Compound & System & Theory & Remark & Ground-state IAO charge of In [e] \\
\hline
amorphous HfO2 on amorphous In2O3 & In atom (bonded to 4 O at 2.04 to 2.20 Å and 2 F at 2.30 to 2.37 Å; bonded to the added F; 4.4 Å into the amorphous In2O3 from the interface) at an O vacancy with added 2 F (charge 0; 5.5 Å into the amorphous In2O3 from the interface) in a stack & HSE06 & one small model of the interface; includes a wider rearrangement of the stack & 1.27 \\